First-principles data

gaseous Hf(NMe2)(OH)2⁻, anion of: (dimethylamido)dihydroxohafnium by ωB97M-V//ωB97X-D3(BJ) => multiplicity of the electronic ground state 1
gas-phase reaction VO(NMe2)3 → VO(NMe2)2 + NMe2 by CCSD(T)//PBE0-D3(BJ) (remark: not checked against measurements) => reaction enthalpy for bond cleavage at 298 K 298.5 kJ mol⁻¹
W-site Mo in free-standing 2H-WSe2 single layer by HSE06 hybrid DFT => favoured charge state q for EF in the middle of the gap 0.00 e, single stable charge state 0.00 e
silylation channel of the gas-phase SiH2I2 + Si2H6 reaction leading to SiH3SiH2I + SiH3I by PW6B95-D3(BJ)//ωB97X-D3(BJ) (remark: not checked against measurements) => heat of reaction ΔH at 298 K -2.1 kJ mol⁻¹
N DB with two Si back bonds near the Si3N4/(001) Si interface, 3.0 Å into the amorphous Si3N4 from interface 1, total charge 0, reaction: N• + H2 → N-H + H by LC-ωPBE (remark: one path at one site in one model; the released atom ends up bonded, not free; an end point may not be fully relaxed; the path dips below its end; not checked against measurements) => relative energy of the final state (zero: separated neutral dangling bond and H2 gas molecule) -0.53 eV
amorphous Ga-Zn oxide (Ga:Zn = 1:5), Zn atom (with a share of the trapped electrons; neighbours O at 1.95, 2.08 and 2.09 Å; nearest metal Zn at 2.49 Å; 1.3 Å from the defect) at an O vacancy (charge 0; the missing O was bonded to 1 Ga and 3 Zn; nearest metals Zn at 1.3 Å, Zn at 1.6 Å, Zn at 1.8 Å, Ga at 2.3 Å and Zn at 3.3 Å) by LAK ΔSCF on r2SCAN geometries (remark: not checked against measurements; a learned potential made the glass) => Zn 2p XPS binding energy shift vs. the mean over Zn atoms in the defect-free film 0.31 eV
SiBrCl on the Si-terminated (021) facet of TiSi2 in the C49 structure (axis convention a < c < b) by rev-vdW-DF2 (remark: some starts fell apart, so it may be short-lived) => shortest Si-Si bond length at the adsorbate/surface interface 2.39 angstrom, intramolecular Cl–Si bond length of the adsorbed species 2.09 angstrom, intramolecular Si–Br bond length of the adsorbed species 2.28 angstrom
amorphous In-Ga oxide (In:Ga = 1:1), In atom (bonded to 5 O; 3.25 Å from the defect) at an O vacancy holding one H (charge -1; as H on metal; the missing O was bonded to 3 In; nearest metals In at 1.7 Å, In at 1.9 Å, In at 2.4 Å, Ga at 3.4 Å and In at 3.4 Å) by r2SCAN meta-GGA (remark: not checked against measurements; a learned potential made the glass; metals trap two of the electrons, and in HSE06 such forms are almost never as stable as charge +1; without the cell's charged background, about 0.2 eV higher per unit of positive charge; with the core hole its sign may differ) => ΔEB(In 1s, initial state) with respect to the pristine-film In average -0.22 eV, defect-induced initial-state shift in the In 1s binding energy of the same atom 0.01 eV
bare TiN(100), reaction ZnEt2 → ZnEt* + Et* (dissociative adsorption), 1.16 nm² cell by r2SCAN+rVV10 => transition-state interatomic distance of the Zn–C bond broken in the reaction 2.68 angstrom, lower limit of the transition-state imaginary frequency 34 cm⁻¹
cubic Mo (Im-3m, cubic), substitutional Ti-Ti pair on Mo sites, supercell, N_sites = 108 by r2SCAN meta-GGA => d(Ti–Ti) in the lowest-energy structure found 5.24 angstrom
amorphous HfO2 with a surface OH density of 6.7 nm⁻², surface Hf atom (bonded to 6 O, and to I of the adsorbate; 3.1 Å below the adsorbate-free surface's top heavy atom) beside intact adsorbed HfI4, coverage = 0.84/nm2 by PBEsol ΔSCF on r2SCAN+rVV10 geometries (remark: its lab check passed, but had no case like this; one small patch, and a learned potential made the glass; less sure for a transition metal in a compound) => XPS chemical shift of Hf 4f7/2 from the substrate component 0.34 eV
amorphous gallium zinc oxide with an atomic Ga:Zn ratio of 1:2, Ga atom (bonded to 4 O; 3.66 Å from the defect) at interstitial H (charge -1; as H on metal; nearest metals Zn at 1.7 Å, Zn at 1.7 Å, Zn at 2.6 Å, Ga at 2.6 Å and Zn at 3.4 Å) by HSE06 on r2SCAN geometries (remark: such values missed their lab check; a learned potential made the glass; usually not the lowest form at this charge) => C_Q(⁷¹Ga) 29.9 MHz
tetragonal barium rhodium germanide (BaRhGe3) (I4mm, tetragonal), r2SCAN lattice parameters and atomic positions by HSE06 hybrid DFT => a-axis ρ₀λ figure of merit in the constant-mean-free-path approximation 23.2 ×10⁻¹⁶ Ω m², c-axis ρ₀λ figure of merit in the constant-mean-free-path approximation 17.4 ×10⁻¹⁶ Ω m², resistivity-mean free path product ρλ in the constant-λ approximation (from the orientationally averaged conductivity) 20.9 ×10⁻¹⁶ Ω m²
reaction Al(iPr-amd)* → Al* + iPr-amd* on Cu(111), iPr-amd: N,N'-diisopropylacetamidinate by harmonic transition-state theory on rev-vdW-DF2 (remark: this method missed its lab check on barriers) => log10 of the forward rate constant in s⁻¹ at 200 °C -9.0, log10 of the forward rate constant in s⁻¹ at 300 °C -5.5, log10 of the forward rate constant in s⁻¹ at 400 °C -3.1, base-10 logarithm of the per-site reverse rate constant in s⁻¹ at 300 °C and unit coverages 11.1
wurtzite-type GaN with scandium substituted on 25% of the cation sites, (0001) layer biaxially strained by 0%, one Ga36Sc12N48 quasirandom cell, no configurational averaging by DFT-LDA (remark: not checked against measurements) => unit-cell parameter a 3.239 angstrom, unit-cell edge c 5.148 angstrom
the aqueous cleavage of the Ti-N bond of Ti(OOH)(OH)2-NHTi(OH)3 (a cluster model of titanium nitride in peroxide) by HF2⁻, 3 further explicit waters, etchant at 1 mol/L, a path on which the metal first binds the new group by r2SCAN-D4/SMD//B3LYP-D4 (remark: this method missed its lab check; includes the metal's uptake of water; the metal may hold too few waters; forms with a further bridge, which can be much lower, were left out) => Gibbs free energy change from the separated reactants to the product complex at 25 °C -84.5 kJ mol⁻¹
the reaction CHC(C)NCHC* → CCHNCC* + CH* on Ni(111) by rev-vdW-DF2 (remark: this method missed its lab check) => activation energy (Ea) relative to the adsorbed reactant state 0.68 eV
monoclinic Al7BN8 (Cm, monoclinic), Mg in an interstitial position, chemically ordered alloy by r2SCAN meta-GGA (remark: a lower state may be missing) => number of unpaired electrons per defect of charge +2 0.0
product complex of the gas-phase reaction MoH2Cp2 + Si(OSiH3)3 → MoHCp2 + SiH(OSiH3)3, doublet; second reactant: a molecular model of an E′ centre, which is a threefold Si with an unpaired electron; surface modeled: silica by ωB97M-V//ωB97X-D3(BJ) (remark: not checked against measurements) => ΔH(298 K) relative to separated reactants -166.6 kJ mol⁻¹
wurtzite-type AlN with gadolinium substituted on 16.7% of the cation sites, (0001) thin film, -2% epitaxial strain, one Al40Gd8N48 SQS supercell, lowest unconstrained path found for ferroelectric switching of 48 f.u. by DFT-LDA (remark: not checked against measurements) => energy barrier for polarization reversal 74.6 meV per formula unit
the gas-phase reaction CoCp(CO)(PF3) → CoCp(CO) + PF3 by ωB97M-V//PBE0-D3(BJ) (remark: this method missed its lab check; unsure, as CCSD(T) disagrees) => reaction enthalpy for bond cleavage at 298 K 110.8 kJ mol⁻¹, free energy change ΔG for the reaction at 298 K, 1 bar 54 kJ mol⁻¹, free energy change ΔG for the reaction at 500 K, 1 bar 14 kJ mol⁻¹, free energy change ΔG for the reaction at 700 K, 1 bar -25 kJ mol⁻¹
Ru(0001) (clean surface), bis(ethylcyclopentadienyl)ruthenium adsorbed on a full inhibitor layer of pentanenitrile (bound by BuCN → C5H8N* + ½ H2; 2.5 per nm²), less one molecule per cell,, surface cell area 1.57 nm² by optB88-vdW//r2SCAN+rVV10 (remark: not checked against measurements) => adsorption energy of the intact molecule, negative when bound -1.06 eV
oxygen-vacancy–fluorine complex near the interface of an amorphous Al2O3 film on amorphous InGaZnO4, at a depth of 0.4 Å in amorphous Al2O3 from interface 2 by r2SCAN meta-GGA (remark: one site in one model; includes a wider rearrangement of the stack; an unsure charge correction; a lower structure may be missing; not checked against measurements) => reaction energy for defect passivation using F2 molecules as source or sink of atoms, Fermi level at the middle of the amorphous InGaZnO4 band gap (exothermic negative) -3.50 eV, DFT reaction energy of HF passivation with 1/2 H2 by-product, EF at mid-gap in amorphous InGaZnO4 (negative values exothermic) -0.68 eV
Si(NHSiH3)3-NH2 + H3O⁺ acid hydrolysis reaction in water (Si–N cleavage, silicon nitride cluster model), 3 extra explicit H2O, [etchant] = 1 M, associative pathway by DLPNO-CCSD(T)/CBS//B3LYP-D4 plus ωB97M-V/SMD solvation (remark: this method missed its lab check; the change with temperature is unreliable; ωB97M-V's Si-N barriers are far below those from measured etch rates) => base-10 logarithm of the per-bond Eyring rate in s⁻¹ at 80 °C and an etchant concentration of 1 mol L⁻¹ 6.9, base-10 logarithm of the per-bond Eyring rate in s⁻¹ at 160 °C and an etchant concentration of 1 mol L⁻¹ 7.0
gaseous ZnEt(tBu), name: (tert-butyl)(ethyl)zinc by ωB97M-V//ωB97X-D3(BJ) (remark: the ion is at best metastable) => Zn 4s character of the added electron's orbital in the geometry-optimised anion 31 %, C 2p character of the added electron's orbital in the geometry-optimised anion 14 %, C 2s character of the added electron's orbital in the geometry-optimised anion 6 %, share of the attached electron's orbital in the relaxed anion not accounted for by the isolated atoms' occupied shells 45 %, root-mean-square (RMS) radius of the orbital occupied by the extra electron in the geometry-optimized anion 2.8 angstrom
3C-SiC (F-43m), interstitial As by DD-RSH-CAM (remark: a lower state may be missing; the guest may have taken a host atom's site; this method missed its lab check) => highest stable charge state 5 e, lowest thermodynamically stable charge state 0.00 e
Na/1H-MoTe2 free-standing monolayer with one Te2 double vacancy, both Te atoms of a column removed (one Na atom), adsorption site, 61-atom periodic sheet by HSE06+rVV10 on r2SCAN+rVV10 geometries => absolute HOMO level on the vacuum scale, atom side -4.72 eV, LUMO energy relative to the vacuum level on the atom's side -3.61 eV
α-cristobalite SiO2(101) with 4.9 single silanols per nm², band of the Hf-N stretch of N bonded to two C and Hf (mixed with the rock of CH3 bonded to N; one mode per cell) at the reacting site after the step O-Hf(C5H5)(NMe2)2* → O-HfH(C5H5)(NMe2)* + MeN=CH2 (earlier: HfCp(NMe2)3 binds at O-H and loses NMe2 as HNMe2), 1.6 nm² cell by DFT (PBEsol) (remark: not checked against measurements; the product may have lower forms; rough, from few k-points) => infrared intensity per cell, sum of the two in-plane polarizations 10 km/mol
gas-phase dissociative ionization e⁻ + SiCpH2 → SiCpH + H⁺ + 2 e⁻ by B2GP-PLYP-D3(BJ)//ωB97X-D3(BJ) (remark: not checked against measurements) => thermochemical threshold at 0 K 15.72 eV
clean AlAs(110), reaction Mg(C5H5)2(g) → MgC5H5* + C5H5* (dissociative adsorption; MgC5H5 goes to the As atom and C5H5 to the Al atom) at two bonded surface atoms (bare Al and bare As), 1.36 nm² cell by HSE06-D3(BJ)//r2SCAN+rVV10 (remark: not checked against measurements) => adsorption energy of the reactant before it reacts (negative values mean binding) -1.47 eV, energy of the product at the best site found, relative to the separated reactants -1.58 eV
the gas-phase reaction SiEt → Si + Et by PBE0-D3(BJ) => reaction enthalpy for bond cleavage at 298 K 272.9 kJ mol⁻¹, entropy change of the reaction at 298 K and 1 bar 134 J/(mol K)
monoclinic ZrO2, substitutional Te impurity at the O site, 3-coordinate O site, mean O–Zr bond length 2.09 Å, spin-only moments 0 μB (charge +2) and 1 μB (charge +1), charge +1 in a higher-lying local minimum by HSE06 hybrid DFT (remark: it has rearranged away from the named sites; one charge is never the lowest (negative U)) => offset ΔQ of the potential energy curve minima for charge states +2 and +1 4.31 amu^½ Å, peak atomic displacement for the +2/+1 charge-state pair 0.37 angstrom